Crystal, Symmetry, Functional, Mean distance from K to its 6 nearest neighbours [Å]
orthorhombic ordered K0.5Rb0.5AgO2, "Amm2, no. 38", r²SCAN, 2.832